Computed values

| formula | case | functional | remark | activation barrier relative to the adsorbed state [eV] | saddle-point energy relative to the separated reactants [eV] | reverse reaction barrier with the products still adsorbed [eV] | E$_a$,overall (largest rise from any state to a later one, incl. desorption) [eV] |
|---|---|---|---|---|---|---|---|
| alpha-cristobalite SiO$_2$ (101) surface bearing 4.9 F per square nanometre | etch step (*O)SiF3 + F(g) → *O• + SiF4(g) (F• breaking the last Si-O back bond, from the Si side; once the site has reacted with 2 HF), A = 1.63 nm² per surface cell | HSE06-D3(BJ)//r2SCAN+rVV10 with a CCSD(T) cluster correction | this method missed its lab check on barriers; a barrierless path may exist; semilocal DFT tends to lower or remove radicals' barriers | 0.67 | 0.67 | 1.49 | 0.67 |